| formula | system | theory | remark | result |
|---|---|---|---|---|
| bare, unpassivated (100) MgO | surface Mg atom (bonded to 5 O, and to C of the adsorbate; level with the adsorbate-free surface's top heavy atom) beside intact adsorbed AlMe3, adsorption density 0.71 nm⁻² | HSE06 ΔSCF on r2SCAN+rVV10 geometries | its lab check passed, but had no case like this | ΔBE(Mg 2p3/2) vs. the substrate peak 0.71 eV |
| α-cristobalite SiO2(101) with 4.9 single silanols per nm² | Mg atom (in HMgO; bonded to O, and to 3 O of the surface) of the adsorbed product of the step O-Mg(C5H5)* + H2O → O-Mg(OH)* + CpH (earlier: MgCp2 binds at O-H and loses Cp as CpH), coverage 0.61 per nm² | r2SCAN ΔSCF on r2SCAN+rVV10 geometries | not checked against measurements; the product may have lower forms | core-level Mg 2p3/2 binding-energy shift (relative to Mg bonded to 10 C in gaseous MgCp2) 0.02 eV; initial-state part of the Mg 2p3/2 shift (relative to Mg bonded to 10 C in gaseous MgCp2) -0.11 eV; final-state (screening) part of the Mg 2p3/2 shift (relative to Mg bonded to 10 C in gaseous MgCp2) 0.13 eV |